DFT results

- Zn4SeSTe2 (P-42m): PBEsol ΔE_mix vs. P-4m2 Zn2SeTe and P-4m2 Zn2STe 1.246 meV/atom